Relaxed structures from a DFT study of Cu substituting for Mo at the coincidence interface of tetragonal MoSi2(110) with N-terminated wurtzite AlN(000-1)

They can include metastable forms and reference structures, such as a clean host or a free molecule. Learned potentials proposed many of the starting structures, and made any amorphous part.

A slab (Al36CuMo26N36Si54, net moment 6.1 μB), relaxed in r2SCAN with the first 30 atoms held:
153
Lattice="9.0347 0 0 4.4959 7.8367 0 0 0 37.78" pbc="T T F"
N 1.298 1.207 13.974
N 8.833 3.816 14.021
N 7.306 6.453 14.024
N 4.281 1.218 14.091
N 7.326 1.229 14.098
N 2.79 3.796 14.084
N 5.795 3.817 14.109
N 4.314 6.432 14.093
N 10.301 6.428 14.138
Al 2.757 0.34 14.695
Al 8.858 0.356 14.735
Al 10.304 2.911 14.682
Al 5.811 0.359 14.801
Al 4.296 2.95 14.805
Al 7.338 2.995 14.759
Al 8.756 5.531 14.757
Al 5.85 5.563 14.759
Al 11.84 5.551 14.793
Si 12.154 7.495 17.202
Mo 0.936 0.997 17.265
Si 7.702 2.291 17.278
Si 9.954 3.616 17.256
Mo 7.682 4.904 17.3
Si 5.426 6.222 17.276
Si 9.951 6.218 17.268
Si 7.698 7.517 17.259
Mo 5.437 1.001 17.413
Si 3.211 2.314 17.371
Si 5.39 3.575 17.36
Mo 3.178 4.898 17.41
N 5.815 0.338 6.499
N 10.326 2.952 6.505
N 5.798 5.564 6.502
N 4.302 2.95 6.749
N 11.822 5.565 6.749
N 2.804 0.339 6.754
N 8.824 0.337 6.755
N 7.312 2.95 6.75
N 8.813 5.565 6.752
Al 4.384 1.169 7.102
Al 7.246 1.169 7.107
Al 1.295 1.293 7.096
Al 2.726 3.784 7.1
Al 8.889 3.782 7.097
Al 5.806 3.906 7.101
Al 4.364 6.392 7.105
Al 7.233 6.392 7.099
Al 10.318 6.52 7.108
N 1.294 1.206 9.039
N 4.314 1.214 9.042
N 7.317 1.212 9.047
N 2.803 3.83 9.041
N 5.807 3.821 9.04
N 8.812 3.826 9.039
N 4.29 6.433 9.046
N 7.308 6.433 9.039
N 10.322 6.437 9.047
Al 2.809 0.339 9.621
Al 8.82 0.335 9.634
Al 4.304 2.952 9.643
Al 7.31 2.951 9.641
Al 10.328 2.956 9.615
Al 5.799 5.561 9.637
Al 8.817 5.567 9.637
Al 5.815 0.338 9.658
Al 11.822 5.565 9.658
N 2.812 0.34 11.526
N 8.813 0.332 11.546
N 10.33 2.958 11.522
N 8.82 5.568 11.546
N 5.814 0.336 11.581
N 4.303 2.951 11.559
N 7.306 2.951 11.557
N 5.797 5.558 11.554
N 11.819 5.566 11.581
Al 1.296 1.209 12.087
Al 8.822 3.825 12.13
Al 7.309 6.438 12.133
Al 4.304 1.213 12.171
Al 7.32 1.215 12.183
Al 2.796 3.818 12.166
Al 5.803 3.821 12.177
Al 4.298 6.434 12.18
Al 10.311 6.432 12.21
Si 4.323 0.341 19.54
Si 8.852 0.349 19.483
Si 2.036 1.634 19.536
Si 6.563 1.639 19.54
Mo 8.827 2.95 19.54
Si 6.575 4.263 19.537
Si 11.087 4.261 19.539
Si 4.293 5.558 19.538
Si 8.804 5.554 19.502
Mo 6.557 6.869 19.539
Mo 4.305 2.947 19.612
Mo 11.078 6.871 19.565
Mo 0.924 0.989 21.805
Mo 5.445 0.991 21.824
Si 3.185 2.299 21.815
Si 7.712 2.302 21.799
Si 5.431 3.6 21.817
Si 9.941 3.597 21.806
Mo 3.175 4.91 21.821
Mo 7.695 4.912 21.808
Si 5.441 6.225 21.801
Si 9.96 6.223 21.795
Si 7.674 7.514 21.806
Si 12.193 7.516 21.798
Si 4.331 0.344 24.078
Si 8.843 0.343 24.072
Si 2.04 1.635 24.076
Si 6.563 1.635 24.076
Mo 8.83 2.945 24.067
Mo 4.308 2.954 24.066
Si 6.582 4.265 24.066
Si 11.093 4.265 24.07
Si 4.293 5.559 24.072
Si 8.811 5.559 24.061
Mo 6.557 6.875 24.071
Mo 11.078 6.865 24.068
Mo 0.92 0.991 26.349
Mo 5.448 0.989 26.314
Si 3.202 2.305 26.336
Si 5.437 3.594 26.303
Si 9.941 3.603 26.317
Mo 3.171 4.916 26.326
Mo 7.69 4.905 26.304
Si 5.434 6.22 26.343
Si 12.189 7.516 26.349
Si 7.696 2.292 26.362
Si 9.945 6.228 26.36
Si 7.687 7.514 26.354
Mo 4.309 2.945 28.504
Si 6.573 4.251 28.525
Si 2.065 1.627 28.555
Mo 8.826 2.956 28.581
Si 11.087 4.259 28.592
Si 8.778 5.546 28.636
Mo 6.571 6.839 28.578
Mo 11.045 6.84 28.555
Si 8.819 0.334 28.704
Si 4.382 0.384 28.687
Si 6.545 1.662 28.735
Si 4.304 5.512 28.652
Si 3.195 2.409 30.65
Mo 1.128 1.013 30.785
Si 9.928 3.621 30.773
Mo 3.074 4.952 30.781
Si 5.17 6.423 30.799
Si 10.021 6.402 30.844
Si 7.75 7.373 30.756
Si 7.972 2.148 30.883
Cu 12.057 7.684 30.978

A slab (Al36CuMo26N36Si54, net moment 6.1 μB), relaxed in r2SCAN with the first 30 atoms held:
153
Lattice="9.0347 0 0 4.4959 7.8367 0 0 0 37.78" pbc="T T F"
N 1.298 1.207 13.974
N 8.833 3.816 14.021
N 7.306 6.453 14.024
N 4.281 1.218 14.091
N 7.326 1.229 14.098
N 2.79 3.796 14.084
N 5.795 3.817 14.109
N 4.314 6.432 14.093
N 10.301 6.428 14.138
Al 2.757 0.34 14.695
Al 8.858 0.356 14.735
Al 10.304 2.911 14.682
Al 5.811 0.359 14.801
Al 4.296 2.95 14.805
Al 7.338 2.995 14.759
Al 8.756 5.531 14.757
Al 5.85 5.563 14.759
Al 11.84 5.551 14.793
Si 12.154 7.495 17.202
Mo 0.936 0.997 17.265
Si 7.702 2.291 17.278
Si 9.954 3.616 17.256
Mo 7.682 4.904 17.3
Si 5.426 6.222 17.276
Si 9.951 6.218 17.268
Si 7.698 7.517 17.259
Mo 5.437 1.001 17.413
Si 3.211 2.314 17.371
Si 5.39 3.575 17.36
Mo 3.178 4.898 17.41
N 5.815 0.337 6.499
N 10.325 2.952 6.505
N 5.798 5.563 6.502
N 4.301 2.95 6.748
N 7.311 2.95 6.75
N 11.822 5.565 6.749
N 2.804 0.339 6.754
N 8.823 0.337 6.755
N 8.813 5.565 6.752
Al 4.383 1.169 7.102
Al 7.246 1.169 7.107
Al 1.295 1.293 7.095
Al 2.726 3.784 7.099
Al 8.888 3.782 7.097
Al 5.806 3.906 7.101
Al 4.364 6.392 7.105
Al 7.233 6.392 7.099
Al 10.318 6.52 7.108
N 1.294 1.206 9.038
N 4.314 1.214 9.042
N 7.317 1.212 9.046
N 2.803 3.83 9.041
N 5.806 3.82 9.04
N 8.812 3.826 9.038
N 4.29 6.432 9.046
N 7.308 6.433 9.039
N 10.322 6.437 9.047
Al 2.809 0.339 9.621
Al 8.819 0.335 9.634
Al 4.303 2.952 9.643
Al 7.31 2.951 9.641
Al 10.327 2.956 9.615
Al 5.799 5.561 9.637
Al 8.817 5.567 9.637
Al 5.815 0.338 9.658
Al 11.822 5.565 9.658
N 2.812 0.34 11.526
N 8.813 0.332 11.546
N 10.33 2.957 11.522
N 8.819 5.568 11.546
N 5.814 0.336 11.581
N 4.303 2.951 11.559
N 7.306 2.951 11.557
N 5.797 5.557 11.554
N 11.819 5.565 11.581
Al 1.296 1.209 12.087
Al 8.822 3.825 12.129
Al 7.309 6.438 12.132
Al 4.303 1.213 12.171
Al 7.32 1.215 12.182
Al 2.796 3.818 12.166
Al 5.803 3.821 12.177
Al 4.298 6.434 12.18
Al 10.311 6.432 12.21
Si 4.323 0.34 19.537
Si 8.852 0.349 19.478
Si 2.034 1.633 19.532
Si 6.562 1.638 19.538
Mo 8.826 2.95 19.545
Si 6.575 4.264 19.534
Si 11.087 4.262 19.535
Si 4.292 5.558 19.535
Si 8.802 5.553 19.5
Mo 6.556 6.869 19.545
Mo 4.304 2.948 19.616
Mo 11.078 6.871 19.57
Mo 0.922 0.99 21.812
Mo 5.442 0.991 21.832
Si 3.186 2.299 21.812
Si 7.711 2.302 21.796
Si 5.43 3.6 21.814
Si 9.939 3.597 21.797
Mo 3.175 4.91 21.83
Mo 7.695 4.911 21.818
Si 5.442 6.226 21.799
Si 9.959 6.223 21.795
Si 7.672 7.513 21.802
Si 12.189 7.515 21.792
Si 4.327 0.342 24.077
Si 8.84 0.343 24.061
Si 2.039 1.634 24.06
Si 6.556 1.633 24.067
Mo 8.83 2.944 24.082
Mo 4.306 2.953 24.083
Si 6.581 4.268 24.062
Si 11.089 4.263 24.056
Si 4.289 5.559 24.067
Si 8.809 5.56 24.066
Mo 6.554 6.878 24.086
Mo 11.072 6.865 24.08
Mo 5.448 0.982 26.342
Si 3.19 2.299 26.312
Si 7.699 2.304 26.32
Si 5.441 3.608 26.316
Si 9.934 3.596 26.335
Mo 3.177 4.92 26.34
Mo 7.692 4.923 26.322
Si 5.458 6.231 26.333
Si 12.175 7.508 26.34
Mo 0.921 0.976 26.362
Si 9.952 6.218 26.357
Si 7.683 7.515 26.387
Mo 4.322 2.947 28.489
Mo 8.819 2.968 28.539
Si 4.381 5.482 28.48
Si 8.823 0.424 28.563
Si 2.06 1.649 28.564
Si 6.493 1.756 28.591
Si 6.625 4.266 28.584
Si 11.045 4.266 28.576
Mo 11.09 6.851 28.614
Si 4.389 0.285 28.683
Si 8.78 5.541 28.654
Mo 6.559 6.841 28.681
Si 7.33 1.109 30.631
Cu 2.621 2.976 30.602
Si 4.429 4.324 30.59
Mo 3.992 6.725 30.555
Si 3.276 0.66 30.732
Mo 0.82 1.161 30.774
Si 10.953 5.425 30.866
Si 9.389 3.666 30.966
Si 6.369 6.611 31.245

A slab (Al36CuMo26N36Si54, net moment 6.1 μB), relaxed in r2SCAN with the first 30 atoms held:
153
Lattice="9.0347 0 0 4.4959 7.8367 0 0 0 37.78" pbc="T T F"
N 1.298 1.207 13.974
N 8.833 3.816 14.021
N 7.306 6.453 14.024
N 4.281 1.218 14.091
N 7.326 1.229 14.098
N 2.79 3.796 14.084
N 5.795 3.817 14.109
N 4.314 6.432 14.093
N 10.301 6.428 14.138
Al 2.757 0.34 14.695
Al 8.858 0.356 14.735
Al 10.304 2.911 14.682
Al 5.811 0.359 14.801
Al 4.296 2.95 14.805
Al 7.338 2.995 14.759
Al 8.756 5.531 14.757
Al 5.85 5.563 14.759
Al 11.84 5.551 14.793
Si 12.154 7.495 17.202
Mo 0.936 0.997 17.265
Si 7.702 2.291 17.278
Si 9.954 3.616 17.256
Mo 7.682 4.904 17.3
Si 5.426 6.222 17.276
Si 9.951 6.218 17.268
Si 7.698 7.517 17.259
Mo 5.437 1.001 17.413
Si 3.211 2.314 17.371
Si 5.39 3.575 17.36
Mo 3.178 4.898 17.41
N 5.815 0.337 6.499
N 10.325 2.952 6.505
N 5.798 5.563 6.502
N 4.301 2.95 6.749
N 7.311 2.95 6.75
N 11.822 5.565 6.749
N 2.804 0.339 6.754
N 8.824 0.337 6.755
N 8.813 5.565 6.752
Al 4.383 1.169 7.102
Al 7.246 1.169 7.107
Al 1.295 1.293 7.095
Al 2.726 3.784 7.099
Al 8.888 3.782 7.097
Al 5.806 3.906 7.101
Al 4.364 6.392 7.105
Al 7.233 6.392 7.099
Al 10.318 6.52 7.108
N 1.294 1.206 9.038
N 4.314 1.214 9.042
N 7.317 1.212 9.046
N 2.803 3.83 9.041
N 5.807 3.82 9.04
N 8.812 3.826 9.039
N 4.29 6.432 9.046
N 7.308 6.433 9.039
N 10.322 6.437 9.047
Al 2.809 0.339 9.621
Al 8.819 0.335 9.634
Al 4.303 2.952 9.643
Al 7.31 2.951 9.641
Al 10.327 2.956 9.615
Al 5.799 5.561 9.638
Al 8.817 5.567 9.637
Al 5.815 0.338 9.658
Al 11.822 5.565 9.658
N 2.812 0.34 11.526
N 8.813 0.332 11.546
N 10.33 2.957 11.522
N 8.819 5.568 11.546
N 5.814 0.336 11.581
N 4.303 2.951 11.559
N 7.306 2.951 11.557
N 5.797 5.557 11.554
N 11.819 5.565 11.581
Al 1.296 1.209 12.087
Al 8.822 3.825 12.129
Al 7.309 6.438 12.132
Al 4.303 1.213 12.171
Al 7.32 1.215 12.183
Al 2.796 3.818 12.166
Al 5.803 3.821 12.177
Al 4.298 6.434 12.18
Al 10.311 6.432 12.21
Si 4.323 0.34 19.538
Si 8.851 0.348 19.479
Si 2.035 1.633 19.532
Si 6.562 1.638 19.538
Mo 8.826 2.95 19.543
Si 6.575 4.263 19.535
Si 11.087 4.262 19.537
Si 4.292 5.558 19.536
Si 8.803 5.553 19.502
Mo 6.556 6.869 19.543
Mo 4.305 2.948 19.614
Mo 11.077 6.871 19.568
Mo 0.922 0.991 21.81
Mo 5.442 0.99 21.83
Si 3.186 2.3 21.811
Si 7.711 2.303 21.796
Si 5.431 3.601 21.815
Si 9.939 3.599 21.799
Mo 3.175 4.911 21.829
Mo 7.695 4.91 21.815
Si 5.442 6.225 21.802
Si 9.958 6.223 21.796
Si 7.67 7.511 21.805
Si 12.19 7.515 21.791
Si 4.324 0.341 24.075
Si 8.843 0.338 24.06
Si 2.039 1.632 24.056
Si 6.558 1.637 24.063
Mo 8.829 2.946 24.078
Mo 4.308 2.954 24.078
Si 6.582 4.269 24.073
Si 11.092 4.266 24.061
Si 4.293 5.56 24.073
Si 8.806 5.559 24.07
Mo 6.554 6.87 24.079
Mo 11.072 6.866 24.081
Mo 0.922 0.979 26.336
Mo 5.435 0.989 26.333
Si 3.185 2.293 26.294
Si 7.702 2.3 26.32
Si 5.441 3.607 26.312
Si 9.941 3.601 26.326
Mo 7.689 4.915 26.339
Si 9.95 6.211 26.348
Si 12.194 7.516 26.331
Mo 3.189 4.904 26.35
Si 5.451 6.22 26.376
Si 7.668 7.503 26.385
Si 2.024 1.714 28.493
Mo 4.271 2.942 28.532
Mo 8.85 2.971 28.519
Mo 11.074 6.901 28.517
Si 4.399 0.223 28.598
Si 8.801 0.363 28.571
Si 6.518 1.726 28.587
Si 6.641 4.207 28.607
Si 11.051 4.309 28.593
Si 4.348 5.452 28.596
Si 8.837 5.553 28.692
Mo 6.566 6.839 28.681
Si 3.45 1.14 30.523
Si 7.483 1.101 30.605
Cu 0.959 1.35 30.633
Mo 4.133 6.756 30.635
Si 9.872 3.707 30.749
Mo 3.406 3.783 30.706
Si 5.824 4.895 30.78
Si 10.886 5.849 30.824
Si 6.536 7.121 31.356

A slab (Al36CuMo26N36Si54, net moment 5.1 μB), relaxed in r2SCAN with the first 30 atoms held:
153
Lattice="9.0347 0 0 4.4959 7.8367 0 0 0 37.78" pbc="T T F"
N 1.298 1.207 13.974
N 8.833 3.816 14.021
N 7.306 6.453 14.024
N 4.281 1.218 14.091
N 7.326 1.229 14.098
N 2.79 3.796 14.084
N 5.795 3.817 14.109
N 4.314 6.432 14.093
N 10.301 6.428 14.138
Al 2.757 0.34 14.695
Al 8.858 0.356 14.735
Al 10.304 2.911 14.682
Al 5.811 0.359 14.801
Al 4.296 2.95 14.805
Al 7.338 2.995 14.759
Al 8.756 5.531 14.757
Al 5.85 5.563 14.759
Al 11.84 5.551 14.793
Si 12.154 7.495 17.202
Mo 0.936 0.997 17.265
Si 7.702 2.291 17.278
Si 9.954 3.616 17.256
Mo 7.682 4.904 17.3
Si 5.426 6.222 17.276
Si 9.951 6.218 17.268
Si 7.698 7.517 17.259
Mo 5.437 1.001 17.413
Si 3.211 2.314 17.371
Si 5.39 3.575 17.36
Mo 3.178 4.898 17.41
Cu 11.895 7.262 5.333
N 5.853 0.314 6.476
N 8.731 0.284 6.518
N 10.303 2.962 6.492
N 11.819 5.667 6.507
N 5.787 5.567 6.572
N 2.785 0.34 6.707
N 4.289 2.962 6.702
N 7.297 2.945 6.789
N 8.809 5.575 6.792
Al 1.207 1.242 6.953
Al 2.723 3.883 6.955
Al 4.372 1.174 7.053
Al 8.873 3.789 7.114
Al 5.792 3.902 7.138
Al 7.227 6.402 7.135
Al 7.288 1.176 7.203
Al 4.343 6.399 7.18
Al 10.333 6.474 7.203
N 1.276 1.192 8.961
N 4.32 1.208 8.998
N 2.804 3.849 8.964
N 8.808 3.826 9.047
N 7.308 1.206 9.09
N 5.808 3.815 9.061
N 4.292 6.428 9.084
N 7.311 6.432 9.059
N 10.322 6.444 9.09
Al 8.828 0.332 9.646
Al 2.796 0.35 9.589
Al 10.342 2.945 9.554
Al 4.285 2.954 9.611
Al 5.802 0.343 9.694
Al 7.309 2.952 9.665
Al 5.8 5.558 9.657
Al 8.814 5.564 9.661
Al 11.827 5.555 9.67
N 2.81 0.345 11.505
N 4.297 2.95 11.539
N 10.335 2.954 11.488
N 5.807 0.338 11.599
N 8.816 0.334 11.553
N 7.306 2.951 11.57
N 5.799 5.555 11.566
N 8.819 5.567 11.559
N 11.818 5.561 11.588
Al 1.298 1.214 12.085
Al 8.83 3.819 12.127
Al 7.308 6.443 12.132
Al 4.294 1.218 12.173
Al 7.321 1.215 12.19
Al 2.792 3.812 12.162
Al 5.797 3.817 12.177
Al 4.298 6.433 12.182
Al 10.311 6.43 12.218
Si 4.324 0.34 19.538
Si 8.851 0.348 19.479
Si 2.035 1.633 19.533
Si 6.562 1.638 19.539
Mo 8.827 2.95 19.544
Si 6.574 4.263 19.536
Si 11.088 4.262 19.537
Si 4.291 5.558 19.537
Si 8.803 5.553 19.501
Mo 6.556 6.869 19.544
Mo 4.304 2.947 19.615
Mo 11.078 6.871 19.568
Mo 0.923 0.99 21.812
Mo 5.444 0.99 21.831
Si 3.187 2.3 21.815
Si 7.713 2.303 21.797
Si 5.428 3.599 21.819
Si 9.941 3.598 21.8
Mo 3.174 4.91 21.828
Mo 7.694 4.91 21.816
Si 5.439 6.223 21.799
Si 9.958 6.222 21.795
Si 7.672 7.511 21.8
Si 12.191 7.515 21.792
Si 4.324 0.342 24.064
Si 8.846 0.344 24.067
Si 2.04 1.633 24.066
Si 6.56 1.64 24.066
Mo 8.833 2.945 24.078
Mo 4.303 2.955 24.088
Si 6.579 4.265 24.067
Si 11.092 4.263 24.064
Si 4.291 5.555 24.074
Si 8.806 5.554 24.072
Mo 6.552 6.871 24.073
Mo 11.075 6.862 24.08
Mo 5.433 0.994 26.317
Si 3.186 2.287 26.338
Si 7.704 2.316 26.331
Si 5.443 3.603 26.339
Si 9.954 3.593 26.336
Mo 7.693 4.899 26.319
Si 5.442 6.213 26.336
Si 9.95 6.214 26.338
Si 7.675 7.508 26.344
Si 12.186 7.515 26.318
Mo 0.914 0.985 26.351
Mo 3.188 4.902 26.369
Si 8.7 0.468 28.543
Mo 11.032 6.94 28.523
Si 4.355 0.297 28.621
Si 2.069 1.578 28.618
Si 6.534 1.671 28.555
Mo 4.296 2.912 28.58
Mo 8.881 3.002 28.562
Si 4.372 5.485 28.586
Si 8.824 5.565 28.575
Mo 6.569 6.789 28.551
Si 6.644 4.2 28.718
Si 11.093 4.3 28.668
Mo 4.203 6.986 30.558
Si 2.002 0.028 30.77
Si 8.861 1.62 30.778
Si 3.413 1.823 30.844
Mo 3.753 4.164 30.809
Si 6.067 5.407 30.811
Si 10.972 5.828 30.763
Si 10.294 3.472 30.896
